First-principles data

compound & case & method & remark & result \\
\hline
the aqueous cleavage of the Ti-O bond of Ti(OH)3-OTi(OH)3 (a cluster model of TiO2) by oxalic acid & 3 further explicit waters, etchant at 1 mol/L, a path on which the metal first binds the new group & ωB97M-V/SMD//B3LYP-D4 & this method missed its lab check; the change with temperature is unreliable; the metal has fewer neighbors than in many solids, so may react far more easily than its film; the metal may hold too few waters; ωB97M-V's barriers on metals are below measured ones; forms with a further bridge, which can be much lower, were left out & Gibbs free energy of activation ΔG‡ at 80 °C for the greatest climb from the reactants or any previously reached minimum 51.4 kJ/mol; log10 of the pseudo-first-order Eyring rate constant per bond in s⁻¹ at 80 °C and 1 mol/L etchant 5.3 \\
Si(OH)F2-NHSiH3 + NH4⁺/HF2⁻ reaction in water (Si–N cleavage, silicon nitride cluster model) & 3 further explicit waters, etchant at 1 mol/L, its parts already together, associative path & ωB97M-V/SMD//B3LYP-D4 & this method missed its lab check; the change with temperature is unreliable; ωB97M-V's Si-N barriers are far below those from measured etch rates & Gibbs free energy of activation ΔG‡ at 80 °C for the greatest climb from the reactants or any previously reached minimum 37.5 kJ/mol; log10 of the pseudo-first-order Eyring rate constant per bond in s⁻¹ at 80 °C and 1 mol/L preassociated etchant 7.3 \\
ClO⁻ oxidation of the silicon–hydrogen bond of SiF3-H in aqueous medium & 3 further explicit waters, etchant at 1 mol/L, multistep oxidation & ωB97M-V/SMD//B3LYP-D4 & this method missed its lab check; the change with temperature is unreliable; only the oxidant's O transfer was searched, and its Cl transfer may be much faster & Gibbs free energy barrier at 80 °C (largest rise from the reactants or any preceding minimum, including off-path minima) 67.7 kJ/mol; log10 of the pseudo-first-order Eyring rate constant per bond in s⁻¹ at 80 °C and 1 mol/L etchant 2.9 \\
the aqueous cleavage of the Al-N bond of Al(NH2)2(NH3)-NHAl(NH2)2(NH3) (a cluster model of AlN) by HF with H3O⁺ & 3 further explicit waters, etchant at 1 mol/L, its parts already together, a path on which the metal first binds the new group & ωB97M-V/SMD//B3LYP-D4 & this method missed its lab check; the change with temperature is unreliable; the metal has fewer neighbors than in many solids, so may react far more easily than its film; the metal may hold too few waters; ωB97M-V's barriers on metals are below measured ones; forms with a further bridge, which can be much lower, were left out & Gibbs free energy of activation ΔG‡ at 80 °C for the greatest climb from the reactants or any previously reached minimum 73.3 kJ/mol; log10 of the pseudo-first-order Eyring rate constant per bond in s⁻¹ at 80 °C and 1 mol/L preassociated etchant 2.0 \\
aqueous-phase reaction of F⁻/NH4⁺ with the low-k OSG model cluster Si(CH3)2(OH)–OSiH3 that breaks the Si–O bond & 3 further explicit waters, etchant at 1 mol/L, its parts already together, associative path & ωB97M-V/SMD//B3LYP-D4 & this method missed its lab check; the change with temperature is unreliable & Gibbs free energy of activation ΔG‡ at 80 °C for the greatest climb from the reactants or any previously reached minimum 84.5 kJ/mol; log10 of the pseudo-first-order Eyring rate constant per bond in s⁻¹ at 80 °C and 1 mol/L preassociated etchant 0.4 \\
aqueous-phase Si–H bond scission by H2O with NH3 assistance in the Si model cluster Si(SiH3)2F-H & 3 further explicit waters, etchant at 1 mol/L, associative path & ωB97M-V/SMD//B3LYP-D4 & this method missed its lab check; the change with temperature is unreliable & Gibbs free energy of activation ΔG‡ at 80 °C for the greatest climb from the reactants or any previously reached minimum 65.7 kJ/mol; log10 of the pseudo-first-order Eyring rate constant per bond in s⁻¹ at 80 °C and 1 mol/L etchant 3.1 \\
the aqueous cleavage of the Si-O bond of Si(OSiH3)3-OH (a cluster model of SiO2) by water (helped by H2SO4) & 3 further explicit waters, etchant at 1 mol/L, its parts already together, associative path & ωB97M-V/SMD//B3LYP-D4 & this method missed its lab check; the change with temperature is unreliable & Gibbs free energy of activation ΔG‡ at 80 °C for the greatest climb from the reactants or any previously reached minimum 83.4 kJ/mol; log10 of the pseudo-first-order Eyring rate constant per bond in s⁻¹ at 80 °C and 1 mol/L preassociated etchant 0.5; Gibbs free energy of activation ΔG‡ at 160 °C for the greatest climb from the reactants or any previously reached minimum 98.7 kJ/mol; log10 of the pseudo-first-order Eyring rate constant per bond in s⁻¹ at 160 °C and 1 mol/L preassociated etchant 1.1 \\
the aqueous cleavage of the B-N bond of B(NH2)2-NHB(NH2)2 (a cluster model of boron nitride) by water & 3 further explicit waters, in pure water, associative path & ωB97M-V/SMD//B3LYP-D4 & this method missed its lab check; the change with temperature is unreliable & Gibbs free energy of activation ΔG‡ at 80 °C for the greatest climb from the reactants or any previously reached minimum 106.8 kJ/mol; log10 of the per-bond transition state theory rate in s⁻¹ at 80 °C in pure H2O -2.9; Gibbs free energy of activation ΔG‡ at 160 °C for the greatest climb from the reactants or any previously reached minimum 121.3 kJ/mol; log10 of the per-bond transition state theory rate in s⁻¹ at 160 °C in pure H2O -1.7 \\
aqueous cleavage of the Si-O bond of Si(OH)3-OB(OH)2 (a cluster model of borosilicate glass) by F⁻ with NH4⁺ & 3 further explicit waters, etchant at 1 mol/L, its parts already together, associative path & ωB97M-V/SMD//B3LYP-D4 & this method missed its lab check; the change with temperature is unreliable & Gibbs free energy of activation ΔG‡ at 80 °C for the greatest climb from the reactants or any previously reached minimum 60.3 kJ/mol; log10 of the pseudo-first-order Eyring rate constant per bond in s⁻¹ at 80 °C and 1 mol/L preassociated etchant 4.0 \\